* CH5FO4PSc in P212121: r²SCAN+rVV10 and r²SCAN α$_{h}$ 7.75, averaged LO-phonon energy E$_{LO}$ 66 meV